First-principles data

Calculations on Mg2SbPO6 [Cmcm] with r2SCAN meta-GGA yield an electron effective mass of 0.88 electron masses.

With DFT (PBEsol), we obtain for SrPb₂Te₃ [Immm] an electron effective mass of 0.15 electron masses.

Calculations on Al3InP4S12Se4 [P1] with HSE06 hybrid DFT yield an electron effective mass of 0.83 electron masses.

With PBEsol+D3(BJ), we obtain for C₂₆H₁₂S₈ [P1̄] (remark: doubtful) an electron effective mass of 3.18 electron masses.